DFT results

## GaF3(01-12) at its fivefold site, reaction Ga(CO)* + 3 F* → Ga vacancy + GaF3(CO)(g) at a top Ga atom (originally bonded to 5 F), 2.01 nm² cell
RPBE//r2SCAN+rVV10 results
remark: not checked against measurements
desorption energy of the etch product: 2.28 eV

## α-AlF₃(011̄2) plus one AlF₃ unit, reaction Al(DME)* + 3 F* → AlF3(DME)(g) (DME = 1,2-dimethoxyethane) at the added Al atom (originally bonded to 5 F), 1.92 nm² supercell
rev-vdW-DF2//r2SCAN+rVV10 results
remark: not checked against measurements; a state may be metastable
desorption energy of the etch product: 3.29 eV

## MnCl₂(101̄4) surface, reaction Mn(NMe2)2* → Mn vacancy + Mn(NMe2)2(g) at a top Mn atom (originally bonded to 5 Cl), 1.58 nm² supercell
r2SCAN+rVV10 results
remark: not checked against measurements
desorption energy of the etch product: 3.35 eV